Calculated properties

Si3H8(ads) → SiH3SiH2SiH2(ads) + H(ads) on Mo3Si(110) (Si termination, Si precoverage 8.9 nm⁻²), supercell area of 1.35 nm²; RPBE//rev-vdW-DF2; reverse barrier height, Eb,rev, from products at infinite separation on the surface: 1.39 eV; apparent activation barrier, referenced to the gas-phase reactant: 1.08 eV
gaseous MoH3Cl2; ωB97X-D3(BJ); μ: 0.46 D